First-principles data

Crystal, Space group, System, Theory, Remark, Result
SrZnAl3, I4mm, -, r2SCAN, -, volume per atom 21 Å3/atom
LiSb3O8, P2_1/c, -, "r2SCAN, without spin-orbit coupling, over all directions", -, effective mass of electrons 0.33 m_0
Ta2MoTcNi2B4, Pmm2, -, r2SCAN, -, bulk modulus B0 303 GPa
Ga2Te5 (digallium pentatelluride), P2_1/c, (001) slab, r2SCAN+rVV10, may be polar, surface energy 0.3 J/m²
Ir3AlGe3, P4_12_12, temperature: 300, Boltzmann equation in r2SCAN, -, "average κL (r2SCAN, 300 K) 2.74 W m-1 K-1; lattice thermal conductivity along the least conductive direction at room temperature (BTE, r2SCAN) 2.45 W m-1 K-1; ratio of maximum to minimum directional lattice thermal conductivity at room temperature from the Boltzmann transport equation with the r2SCAN functional 1.18; mean relative phonon linewidth at room temperature (r2SCAN) 1.9 %; coherence fraction κC/(κP + κC) at room temperature from r2SCAN BTE calculations 10.30 %"
Pt3In2Sb, P212121, -, r2SCAN+rVV10, -, volume per atom 19 Å3/atom
LiGaTe2 (lithium gallium telluride), P-4m2, -, r2SCAN+rVV10, -, magnetic moment per atom 0.0 μB per atom
CaMn(CO3)2, P-3, -, r2SCAN+U, -, shear modulus μ 26 GPa; Young's modulus 64 GPa